DFT results

Zr2MnCu in P4/mmm, (110) surface, thickness t = 4.5 Å
functional: r²SCAN
DOS within ~0.2 eV of EF: 0.961 states/eV per atom
spin polarisation of the electronic states near the Fermi level: -9.11 %
maximum local spin moment: 3.216 μ_B

Rh5Ni4 in I4/mmm, (001) surface, thickness t = 3.6 Å
functional: r²SCAN
remark: doubtful
DOS within ~0.2 eV of EF: 1.278 states/eV per atom